crystal & symmetry & theory & average volume per atom [Å3/atom] \\
\hline
monoclinic AlNbO4 (aluminum niobate) & C2/m & r²SCAN & 10.3 \\
SnV2O6 & P-31m & r²SCAN & 10.4 \\